Compound & Symmetry & Case & Theory & Computed band gap [eV] \\
\hline
KCO$_2$ & C2/m & - & GLLB-SC & 5.9 \\
Zr$_2$HfO$_6$ & Immm & at 7.5 GPa & HSE06@PBE & 5.6 \\